Simulation summary

gaseous PCl2(OSiMe3)⁻, doublet, anion of: dichloro(trimethylsiloxy)phosphine by ωB97X-D3(BJ) -> Hirshfeld spin population on the trimethylsiloxo ligand 0.13
gaseous TiCl3(OSiMe3)⁺, doublet, cation of: trichloro(trimethylsiloxo)titanium by ωB97X-D3(BJ) -> Hirshfeld spin population on the trimethylsiloxo ligand 0.99